| formula | symmetry | theory | c-axis electron effective mass [m₀] | electron effective mass along b [m₀] |
|---|---|---|---|---|
| KPuO$_4$ | C2/c, monoclinic | r²SCAN | 2.9 | 3.2 |